DFT results

r2SCAN+rVV10 predicts that tetragonal Rb2TcBr2Cl4 (space group I4/mmm) has a cell volume per atom of 28.3 Å³ per atom.
r2SCAN meta-GGA gives rhombohedral Co3Ga3Ge (space group R-3m) a resistivity × MFP, worst axis of 11.3 ×10⁻¹⁶ Ω m² and a spin polarization P of the electric current of 33 %.
HSE06 hybrid DFT gives monoclinic KSr3Br7 (space group C2/m) a calculated minimum direct band gap of 5.06 eV and a calculated SOC-corrected band gap of 5.02 eV.
r2SCAN+rVV10 gives monoclinic Rb4GeSiS6 (space group Cm) a conduction-band density-of-states effective mass of 1.5 m0, an effective density of states in the conduction band at 300 K of 4.6e+19 cm^-3, an energy separation between the two lowest conduction bands of 0.87 eV, a hole effective mass of 5.0 m0, a density of states effective mass of holes of 4.2 m0 and a valence-band effective DOS at 300 K of 2.2e+20 cm^-3.
r2SCAN meta-GGA gives monoclinic Y6As5P (space group C2/m) an Y 4d PDOS per atom integrated over occupied states of 1.9, an As 4s PDOS per atom integrated over occupied states of 1.5, a barycentre of the filled part of the As 4s band referenced to the Fermi energy of -10.33 eV, an As 4p PDOS per atom integrated over occupied states of 4.0, a barycentre of the filled part of the As 4p band referenced to the Fermi energy of -2.24 eV and a P 3p PDOS per atom integrated over occupied states of 4.0.
r2SCAN meta-GGA gives orthorhombic K2S3O6 (space group Pnma) a shortest S–O bond length of 1.46 Å, a shortest S–S distance of 2.09 Å and a shortest K–O bond length of 2.67 Å.
r2SCAN+U gives Sr3Fe2GaO9 (space group P-3m1) a CIE L* of 53, a CIELAB red-green coordinate a* of 5, a color parameter b* of -8 and a chroma C* of 10.
r2SCAN meta-GGA gives tetragonal LaTaNbGe2 (space group I-4m2) a La 5d partial density of states at the Fermi level per eV per La atom of 0.52, a La 4f partial density of states at the Fermi level per eV per La atom of 0.034, a Ta 5d partial density of states at the Fermi level per eV per Ta atom of 0.47, a Nb 4d partial density of states at the Fermi level per eV per Nb atom of 0.41, a Ge 4s partial density of states at the Fermi level per eV per Ge atom of 0.003 and a Ge 4p partial density of states at the Fermi level per eV per Ge atom of 0.055.